Calculated properties

* SiCl_ads on rhodium (111): optB88-vdW//rev-vdW-DF2 (remark: the same calculation in rev-vdW-DF2 missed its lab check) formation energy (against SiH4(g), HCl(g) and H2(g)) -2.80 eV
* α-aluminum(III) oxide in R-3c, #167, vacancy on the O sublattice (V_O), charge 0, atom: Al with 5 O at 1.87 to 2.05 Å, 1.8 Å from the defect: r2SCAN ΔSCF (remark: such values missed their lab check, which had only other elements) core-level Al 2p binding-energy shift (relative to the perfect crystal) -0.54 eV, initial-state part of the Al 2p shift (relative to the perfect crystal) 0.03 eV, final-state (screening) part of the Al 2p shift (relative to the perfect crystal) -0.57 eV
* low quartz (silicon(IV) oxide), substitutional Nb on the Si site (Nb_Si), charge -1, spin 1, about C2 symmetry, nucleus: O with 2 Si at 1.61 to 1.63 Å, 3.4 Å from the atom with the most spin, mean of 2 alike: r2SCAN on HSE06 geometries (remark: in a test radical the isotropic part was over 25% off the all-electron value) isotropic ¹⁷O hyperfine coupling a -1.24 MHz, axial ¹⁷O hyperfine coupling b (A∥ = a + 2b) -0.41 MHz
* one H atom captured by and sitting in an O vacancy of amorphous InGaZnO4, site average: HISS (remark: a learned potential made the glass; not checked against measurements; leaves out levels buried in the valence band, so may be too shallow; some of its traps are shallow in r2SCAN, and may ionise in a larger cell) filled Kohn-Sham defect level relative to the conduction band minimum (charge -1) -1.25 eV
* the aqueous cleavage of the Si-N bond of SiF-NH at a corner of the cage Si4(NH)6, whose other corners bear H (a cluster model of silicon nitride) by F⁻, 3 further explicit waters, etchant at 1 mol/L, associative path: r2SCAN-D4/SMD//B3LYP-D4 (remark: this method missed its lab check; the change with temperature is unreliable; ωB97M-V's Si-N barriers are far below those from measured etch rates) log10 of the Eyring rate per bond in s⁻¹ (80 °C, 1 mol/L of etchant) 3.0
* MoSCl⁻ formation by gas-phase elimination of atomic Cl from MoSCl2⁻: ωB97M-V//ωB97X-D3(BJ) (remark: not checked against measurements) dissociation energy at 0 K 4.64 eV
* Ru(0001), with a quarter layer of O in hcp hollows (2×2), surface Ru atom (bonded to 9 Ru, and to N of the adsorbate; 1.2 Å below the adsorbate-free surface's top heavy atom) beside intact adsorbed benzotriazole, coverage 0.99 per nm²: PBEsol ΔSCF on r2SCAN+rVV10 geometries (remark: its lab check passed, but had no case like this) core-level Ru 3d5/2 binding energy (from the Fermi level, calibrated to one measured line) 279.76 eV, core-level Ru 3d5/2 binding-energy shift (relative to the substrate's own line) -0.23 eV
* gas-phase EI fragmentation MoCl2Br + e⁻ → [MoClBr]⁺ + Cl + 2e⁻: r2SCAN-D4//ωB97X-D3(BJ) (remark: not checked against measurements) thermochemical threshold energy at 0 K 12.44 eV
* Y substituting for Hf paired with an O vacancy at the 180° domain wall on (010) in polar orthorhombic (Pca2₁) HfO2, Pbca-type wall reversing the tetragonal pattern but keeping polar-layer registry, q = +1 complex involving a 3-coordinate O site, at (0, 0, 0) and (0.25, -0.25, 0.25) in the paraelectric parent cell, one per 53 Å² of wall: r2SCAN+rVV10 shortest bond of Y (at its best place at the wall) 2.12 Å, Bader charge of Y (at its best place at the wall) 2.22 e, shortest bond of Y (in its preferred domain) 2.11 Å, Bader charge of Y (in its preferred domain) 2.22 e
* amorphous Si3N4 surface with 4.3 NH2 and 4.3 NH groups per nm², F atom (in HF, which has no bond to the surface; bonded to H; accepting an H bond from N, donating an H bond to F) of reacted NF3 (split into N2 (with N from the slab, with no bond to the surface), 2 × F (on Si) and HF (with H from the slab, with no bond to the surface)), adsorption density 0.86 nm⁻²: PBEsol ΔSCF on r2SCAN+rVV10 geometries (remark: its lab check passed, but had no case like this; one small patch, and a learned potential made the glass; the surface is metastable, as it has a lower form; other products may be lower) core-level F 1s binding energy (from the vacuum level of the adsorbate-free surface, calibrated to one measured line) 690.23 eV
* amorphous indium zinc oxide with an atomic In:Zn ratio of 1:3, In atom (bonded to 6 O; 2.62 Å from the defect) at interstitial H (charge +1; as a hydroxyl; nearest metals Zn at 2.3 Å, Zn at 2.3 Å, Zn at 2.5 Å, Zn at 2.5 Å and In at 2.6 Å): DFT-r2SCAN (remark: such values missed their lab check, which had only other elements; a learned potential made the glass) quadrupole coupling C_Q of ¹¹⁵In 134 MHz, field-gradient asymmetry η 0.70
* the gas-phase reaction [GaMe2Cl]2 → 2 GaMe2Cl: PBE0-D3(BJ) dissociation enthalpy at 298 K 107.7 kJ/mol, reaction entropy at 298 K and 1 bar 181 J/(mol K)
* reaction 3 AlH3(N(CH3)3)(g) + MoF6(g) → Mo(s) + 3 AlHF2(g) + 3 N(CH3)3(g) + 3 H2(g): CCSD(T) with measured sublimation enthalpies reaction enthalpy at 298 K -7.68 eV
* W(C2H4)F5(ads) → WF5(ads) + C2H4(ads) on W(110): optB88-vdW//rev-vdW-DF2 (remark: the same calculation in rev-vdW-DF2 missed its lab check; a bond is so stretched that an adsorbate may be little more than its pieces; the saddle is mainly another motion than the bond's breaking) activation barrier from the adsorbed reactant 0.17 eV
* Ir2ZnB2 in I4/mmm, #139, r2SCAN-relaxed structure: r2SCAN with spin–orbit coupling + Boltzmann transport with a constant mean free path (remark: the same calculation in r2SCAN missed its lab check; so anisotropic that a polycrystal's value can lie far from the mean) apparent carrier density from the size of the mean Hall coefficient at 295 K 0.301 ×10²² cm⁻³, Hall mobility at 295 K per nm of mean free path 4.67 cm²/(V s)
* hydrogen-covered silicon (001) 2×1 surface, reaction Si3H8(g) + H* → SiH3* + Si2H6(g) (exchange with a surface group; the molecule's Si atom gives one of its own H atoms to the leaving group, and takes the surface's) at a surface Ge atom next to Si, 2.36 nm² supercell: rev-vdW-DF2//r2SCAN+rVV10 (remark: not checked against measurements) activation barrier (from the adsorbed state) 1.61 eV, transition-state energy (relative to the separated reactants) 1.18 eV, reverse barrier (from the adsorbed products) 1.88 eV, overall barrier (largest rise from any state to a later one, desorption included) 1.61 eV
* the aqueous cleavage of the Si-O bond of Si(OH)2F-OSiH3 (a cluster model of SiO2) by water (helped by H3PO4), 3 further explicit waters, etchant at 1 mol/L, associative path: ωB97M-V/SMD//B3LYP-D4 (remark: this method missed its lab check) electronic energy of the reactant complex relative to the separated reactants -47.2 kJ/mol, electronic energy of the first transition state relative to the separated reactants (Si-O forms) -19.0 kJ/mol, electronic energy of the first intermediate relative to the separated reactants (adduct) -27.1 kJ/mol, electronic energy of the second transition state relative to the separated reactants (H transfer) -11.6 kJ/mol, electronic energy of the second intermediate relative to the separated reactants (adduct) -24.0 kJ/mol, electronic energy of the third transition state relative to the separated reactants (H transfer) -7.8 kJ/mol
* OH-terminated amorphous HfO2 (6.7 OH nm⁻²), reaction Ru(tmm)(CO)3 → Ru(tmm)(CO)2* + CO (Ru(tmm)(CO)3 = tricarbonyl(trimethylenemethane)ruthenium) at a full inhibitor layer of aniline (bound by aniline + OH* → C6H6N* + H2O; 4.2 per nm²), surface cell area 1.19 nm²: ωB97M-V//r2SCAN+rVV10 (remark: not checked against measurements; a surface atom is drawn up, over an unknown barrier; from a constrained structure, not a true saddle; one patch of a glass that a learned potential made) transition-state energy (relative to the separated reactants) 2.77 eV, activation barrier (from the adsorbed state) 3.30 eV, shift of the transition-state energy by the inhibitor (inhibited less uninhibited surface, each at its best site) 2.06 eV
* O atom transfer from adsorbed HCHO to the Si-terminated NbSi2(10-12) surface, leaving CH2*: r2SCAN+rVV10//rev-vdW-DF2 (remark: not checked against measurements; the surface itself rearranges) reaction energy (each species adsorbed separately) -1.54 eV
* bulk HfO2 in P21/c, etch reaction HfO2(s) + 4 Hhfac(g) → Hf(hfac)4(g) + 2 H2O(g): ωB97M-V//r2SCAN+rVV10 (remark: only r2SCAN+rVV10 has a lab check's verdict) overall reaction energy per atom removed -0.74 eV
* α-AlF3(01-12) at its fivefold site, reaction Al* + 3 F* + SiCl4(g) → Al vacancy + AlF2Cl(g) + SiFCl3(g) at a top Al atom (originally bonded to 5 F), 1.92 nm² cell: rev-vdW-DF2//r2SCAN+rVV10 (remark: r2SCAN+rVV10 missed its lab check on which materials etch) overall reaction energy per atom removed 4.51 eV
* polar Pca2₁ ZrO2 with cation-site fractions of 12.5% Y and 12.5% Ta, no applied stress, one quasirandom Zr24Y4Ta4O64 supercell, lowest-energy route found for polarity inversion of 32 f.u., path unconstrained: DFT-PBEsol (remark: not checked against measurements) switching barrier 20.2 meV per formula unit
* gas-phase ligand exchange Si(CH3)3(N(CH3)2) + SiH2Cl2 → SiCl(CH3)3 + SiH2ClN(CH3)2: transition-state theory with Eckart tunneling on PBE0-D3(BJ)//ωB97X-D3(BJ) (remark: not checked against measurements) log10 of the rate constant in cm³ molecule⁻¹ s⁻¹ (100 °C, high-pressure limit) -28.0, log10 of the rate constant in cm³ molecule⁻¹ s⁻¹ (200 °C, high-pressure limit) -25.6, log10 of the rate constant in cm³ molecule⁻¹ s⁻¹ (300 °C, high-pressure limit) -24.1, log10 of the rate constant in cm³ molecule⁻¹ s⁻¹ (400 °C, high-pressure limit) -22.9
* the reaction SiCl2OCH(CH2N(CH3)2)(CH3)* → SiClOCH(CH2N(CH3)2)(CH3)* + Cl* on Ni/Si-terminated NiSi(111): rev-vdW-DF2 (remark: this method missed its lab check) activation barrier from the adsorbed reactant 0.19 eV